At the DFT (PBEsol) level, monoclinic Cd2 In3 Mg1 Sc6 (space group C2/m, #12) (remark: doubtful: the cell and its end members may not have kept one structure) shows a mixing energy relative to MgSc2In and CdSc2In in the P4/mmm structure of 0.730 meV/atom.